Simulation summary

Within HISS+SOC, the (010) surface of OsCsNO$_{3}$ (Pnma) (10.9 Å slab) is found to have a calculated band gap of 4.78 eV.
Substitutional sulfur on the nitrogen site (S$_{N}$) (site 1 of 2) in AlGa$_{5}$N$_{2}$P$_{4}$ (Cm) (substitution level 1/6) was studied in hybrid DFT (HSE06), where its calculated widest gap near the Fermi level equals 1.109 eV and its calculated gap between filled and empty levels equals 0.000 eV.
K_{Cs} in ZnCs2Po2 (#15) (sublattice concentration 1/12) was studied in r²SCANh, where its calculated widest gap near the Fermi level equals 2.253 eV and its calculated gap between filled and empty levels equals 2.253 eV.
Within DFT (r2SCAN), the (001) surface of scheelite VGdO$_{4}$ (8.5 Å slab) is found to have a surface energy of 0.83 J/m2.